crystal & system & theory & remark & result \\
\hline
a free-standing (010) film of 6 cation layers cut from monoclinic (P21/c) Hf0.5Zr0.5O2 & Hf and Zr in alternate planes, with 3 H2O taken up on each face per 27 Å² cell & one-shot HSE06 on r2SCAN+rVV10 orbitals and geometries & not checked against measurements; some molecules are loosely bound and turn easily; sensitive to the arrangement of H; the k-mesh can miss a band edge & electron affinity from the bulk band edge for the surface with the higher vacuum level 1.07 eV; electron affinity χ of the lower-E$_{vac}$ face, referenced to the bulk conduction band minimum 1.00 eV \\
free-standing (111) slab of monoclinic (P21/c) HfO$_{2}$ with 5 cation layers & 1 O removed per 49 Å² of each surface, with 2 Cl added in place of each & one-shot HSE06 on r2SCAN+rVV10 orbitals and geometries & not checked against measurements; the k-mesh can miss a band edge & E$_{vac}$ − E$_{CBM}$(bulk) averaged over both faces 3.34 eV \\
a free-standing (111) film of 4 cation layers cut from cubic P-43m ZrO2 & bare, held to its symmetry & r2SCAN+rVV10 & not checked against measurements; keeps its phase only while its symmetry is held; the k-mesh can miss a band edge & electron affinity from the bulk band edge for the surface with the higher vacuum level 3.02 eV; electron affinity χ of the lower-E$_{vac}$ face, referenced to the bulk conduction band minimum 2.95 eV \\
free-standing rutile (P42/mnm) TiO$_{2}$(001) slab with 10 cation layers & 4 adsorbed HCl per face in a 2×2 cell (84 Å²) & one-shot HSE06 on r2SCAN+rVV10 orbitals and geometries & not checked against measurements; sensitive to the arrangement of H; one-shot gaps come out too wide in this compound; the k-mesh can miss a band edge & electron affinity χ (two-surface average) 4.74 eV; calculated band gap E$_{g}$ (counting any surface states) 3.90 eV \\